{"compound": "gas-phase abstraction from GeCl2 by SiCl3 to form GeCl and SiCl4", "method": "ωB97X-D3(BJ)", "Ge-Cl distance (reacting bond in the first reactant) [Å]": 2.17, "Ge-Cl Mayer bond order (reacting bond in the first reactant)": 1.10, "Hirshfeld charge on the Ge in the first reactant [e]": 0.37}
{"compound": "GeCl(OH)3 + H2O → Ge(OH)4 + HCl (gas-phase protonolysis)", "method": "ωB97X-D3(BJ)", "Ge-Cl distance (reacting bond in the first reactant) [Å]": 2.12, "Ge-Cl Mayer bond order (reacting bond in the first reactant)": 1.07, "Hirshfeld charge on the Ge in the first reactant [e]": 0.59, "H-O distance (reacting bond in the second reactant) [Å]": 0.96, "H-O Mayer bond order (reacting bond in the second reactant)": 1.00}